First-principles data

At the r²SCAN+SOC level, VCrGa [I4mm] shows a μ_orb of Cr (spins ∥ c) of -0.011 μ_B and an orbital magnetic moment of chromium with spins along the a axis of -0.007 μ_B.
According to r²SCAN+SOC, Mn2PdPt [I4/mmm] has a μ_orb of Mn (spins ∥ c) of 0.017 μ_B and an orbital magnetic moment of manganese with spins along the a axis of 0.014 μ_B.
At the r²SCAN+SOC level, LaMnNi2 [R-3m] shows a Mn orbital magnetic moment (spin quantization axis along [−0.17 −0.33 1]) of 0.018 μ_B, a Ni orbital magnetic moment (spin quantization axis along [−0.17 −0.33 1]) of 0.005 μ_B and an orbital magnetic moment of manganese with spins along the a axis of 0.005 μ_B.
At the r²SCAN+SOC level, KNaGdNbO5 [P4/nmm] shows a μ_orb of Gd (spins ∥ c) of 0.016 μ_B and an orbital magnetic moment of gadolinium with spins along the a axis of 0.017 μ_B.